V-substituted 4H-SiC (P63mc, 2.78% of Si atoms replaced, dopant density 1.3×10²¹ cm⁻³), ordered array of neutral impurities on quasi-cubic (k) sites, 4 nearest-neighbor C, pure host's r2SCAN lattice, local symmetry C_1h, spin-orbit coupling neglected by HSE06 on r2SCAN geometries (remark: not checked against measurements; another form is close in energy, and other methods may prefer it) => calculated average energy of the second-lowest in-gap majority-spin V d state, referenced to the valence band maximum 2.90 eV, calculated bottom of the second-lowest majority-spin V d level in the gap (above the valence band edge) 2.75 eV, calculated top of the second-lowest majority-spin V d level in the gap (above the valence band edge) 3.03 eV, occupation of the second-lowest majority-spin V d level in the band gap 0.0 %, share on V of the second-lowest majority-spin V d level in the gap 73 %